Crystal & Symmetry & Case & measured & Functional & Remark & Result \\
\hline
ordered Cu$_{2}$SiTe$_{0.5}$Se$_{2.5}$ & Cm & - & - & r²SCAN & - & enthalpy of formation -0.31 eV atom⁻¹ \\
Al$_{4}$Zr$_{2}$C$_{5}$ & R$\bar{3}$m & +1.5% axial strain along [1$\bar{1}$00] at fixed cross-section & - & SevenNet-0 (machine-learned potential) & - & strain-induced change in total energy 2.704 meV/atom; uniaxial stress (tension positive) 4.691 GPa \\
KUCuTe$_{3}$ & Cmcm & - & - & HSE & doubtful: it includes the strain energy of another functional's geometry & enthalpy of formation -1.08 eV atom⁻¹ \\
Sr$_{2}$NbN$_{3}$ & C2/c & ε$_{biax}$ = -1% in the (001) plane & - & GGA-PBEsol & - & hole eff. mass (directional harmonic avg.) 1.630 m₀; strain-induced change in total energy 1.785 meV/atom; mean in-plane stress σ$_{∥}$ (positive = tensile) -1.552 GPa \\
lead-tin yellow type I & I4/mmm & under 3 GPa pressure & Pb2SnO4 (lead-tin yellow type I, P42/mbc) at ambient pressure: refractive index 2.29 (at 589 nm) & HSE06+BSE & - & 589 nm reflectivity 22.96 %; refractive index n (λ = 589 nm) 2.840 \\
TiV2S6 & P-31m & - & - & r2SCAN+rVV10 & - & net magnetic moment μ 0.23 μB per atom \\
AgNi$_{2}$InSb & P3m1 & - & - & r²SCAN & - & V/N 17.0 Å³ per atom \\
BaPbMnO$_{4}$ & Fmm2 & keeping the BaCaMnO$_{4}$ lattice & - & HSE & - & calculated bandgap energy 1.15 eV \\
Mn2Fe5Pt3 & P2/m & on the lattice of Mn2Fe5Ni3 & - & PBEsol+DMFT & - & largest long-lived d-shell local moment in the paramagnetic state 1.040 μ_B; largest unscreened (instantaneous) d-shell local moment 2.066 μ_B; mass enhancement m*/m 1.788 \\
carbon disulphide & Pnma & - & - & r2SCAN+D4+SOC & doubtful: it includes the strain energy of another functional's geometry & enthalpy of formation 0.21 eV atom⁻¹ \\
Rb$_{2}$LiCrI$_{6}$ & P$\bar{3}$m1 & - & - & HSE & - & net magnetic moment μ 0.30 μB per atom \\
fcc gold & - & ε$_{biax}$ = -0.75% in the (111) plane & unstrained Au (fc cubic, Fm-3m): density 19.3 g/cm³ (293 K); unstrained Au (fcc, Fm-3m): a = 4.078 Å & r²SCAN & - & lattice parameter along the a axis 4.124 angstrom; ρ$_{calc}$ 18.65 g/cm^3; average nearest-neighbour interatomic distance 2.896 angstrom; smallest first-neighbour distance of gold 2.896 angstrom; maximum distance from Au to its first-shell neighbors 2.937 angstrom; out-of-plane strain normal to (111) 1.334 % \\
SrNiFeF$_{7}$ & C2 & - & - & PBE+U & - & net magnetic moment μ 0.00 μB per atom \\
In$_{2}$AuSb & Amm2 & - & - & GGA-PBEsol & - & lattice parameter along the a axis 4.356 angstrom; lattice constant b 5.677 angstrom; unit cell dimension c 8.289 angstrom; ρ$_{calc}$ 8.884 g/cm^3; average nearest-neighbour interatomic distance 2.768 angstrom \\
Sb8S9 & R-3m & - & - & r2SCAN+D3(BJ) & - & V/N 25.2 Å³ per atom \\
Lu2S2Te & P-3m1 & - & - & GGA-PBEsol & - & polycrystalline shear modulus in the Voigt-Reuss-Hill approximation 25.23 GPa; aggregate Young's modulus Y (VRH) 67.56 GPa; elastic constant C$_{11}$ 95.67 GPa; elastic constant C$_{12}$ 61.57 GPa; elastic constant C$_{13}$ 52.73 GPa \\
TiMo$_{2}$Si$_{3}$C$_{6}$ & P3m1 & - & - & GGA-PBEsol & - & average DOS within approximately ±0.4 eV of the Fermi level 0.320 states/eV per atom \\
WPS$_{5}$ & C2/c & - & - & HSE & - & average DOS within approximately ±0.4 eV of the Fermi level 0.262 states/eV per atom \\
YPt$_{2}$NiGa$_{4}$ & R$\bar{3}$m & - & - & GGA-PBEsol & - & K$_{0}$ 128 GPa \\
Mg$_{3}$Zn$_{3}$Se$_{5}$Te & P3m1 & - & - & r²SCAN & - & ρ$_{calc}$ 4.305 g/cm^3; average nearest-neighbour interatomic distance 2.515 angstrom; lattice parameter along the a axis 4.159 angstrom; unit cell dimension c 20.38 angstrom; Zn-site bond length averaged over the 4 nearest neighbours 2.538 angstrom \\
HfTi2C2 & P63/mmc & - & - & MACE-MPA-0 (machine-learned potential) & without LO-TO splitting & highest phonon wavenumber at q = 0 (without LO–TO splitting) 605 cm⁻¹ \\
Ni$_{7}$Ge & P$\bar{6}$m2 & - & - & PET-OMat-S (machine-learned potential) & - & enthalpy of formation -0.10 eV atom⁻¹ \\
MgPdPtGe$_{2}$ & I$\bar{4}$m2 & - & - & r2SCAN+SOC & - & enthalpy of formation -0.37 eV atom⁻¹ \\
tetragonal CHN & I4mm & at 2 GPa & - & PET-OMAD-S+D3(BJ) (machine-learned potential) & without LO-TO splitting & highest phonon wavenumber at q = 0 (without LO–TO splitting) 3015 cm⁻¹ \\